DFT (r2SCAN) predicts that Ba<sub>5</sub>Bi<sub>6</sub>O<sub>18</sub> (space group C2/c) has a transparency bandwidth above the lowest plasmon energy of 0.44 eV, a photon-energy span of the hyperbolic band of 0.00 eV, a CIELAB chroma of 17, a color coordinate L* of 34, a CIELAB red–green component of -9 and a b* of -15.
DFT (r2SCAN) gives C<sub>20</sub>H<sub>56</sub>Br (space group Cmm2) a transparency bandwidth above the lowest plasmon energy of 7.74 eV, a photon-energy span of the hyperbolic band of 1.95 eV, a CIELAB chroma of 49, a color coordinate L* of 50, a CIELAB red–green component of 6 and a b* of 49.
DFT (r2SCAN) gives Li<sub>16</sub>Cu<sub>32</sub>GaGe<sub>3</sub>Si<sub>12</sub> (space group Im-3m) a transparency bandwidth above the lowest plasmon energy of 0.00 eV, a photon-energy span of the hyperbolic band of 0.00 eV, a CIELAB chroma of 52, a color coordinate L* of 60, a CIELAB red–green component of 50 and a b* of -14.
DFT (r2SCAN) predicts that Ca<sub>3</sub>La<sub>2</sub>C<sub>10</sub> (space group Immm) has a transparency bandwidth above the lowest plasmon energy of 1.14 eV, a photon-energy span of the hyperbolic band of 0.05 eV, a CIELAB chroma of 43, a color coordinate L* of 26, a CIELAB red–green component of 42 and a b* of -9.
r2SCAN+rVV10 predicts that KBa<sub>3</sub>Bi<sub>3</sub>SnO<sub>12</sub> (space group R-3m) has a transparency bandwidth above the lowest plasmon energy of 0.56 eV, a photon-energy span of the hyperbolic band of 0.00 eV, a CIELAB chroma of 9, a color coordinate L* of 37, a CIELAB red–green component of -6 and a b* of -7.
DFT (r2SCAN) gives Sm6Bi2O7 (space group P-4m2) a transparency bandwidth above the lowest plasmon energy of 0.76 eV, a photon-energy span of the hyperbolic band of 1.65 eV, a CIELAB chroma of 30, a color coordinate L* of 41, a CIELAB red–green component of 29 and a b* of -8.
DFT (r2SCAN) gives Ho8Bi3O8Te (space group C2/m) a transparency bandwidth above the lowest plasmon energy of 1.00 eV, a photon-energy span of the hyperbolic band of 1.57 eV, a CIELAB chroma of 10, a color coordinate L* of 58, a CIELAB red–green component of 6 and a b* of 8.
DFT (r2SCAN) predicts that C<sub>8</sub>H<sub>8</sub>Br (space group C222) has a transparency bandwidth above the lowest plasmon energy of 3.29 eV, a photon-energy span of the hyperbolic band of 3.76 eV, a CIELAB chroma of 7, a color coordinate L* of 84, a CIELAB red–green component of -2 and a b* of 7.